- tetragonal Ti2Ag (space group I4/mmm, tetragonal): r2SCAN critical temperature for superconductivity with Coulomb parameter μ* = 0.10 0.00 K, critical temperature for superconductivity with Coulomb parameter μ* = 0.16 0.00 K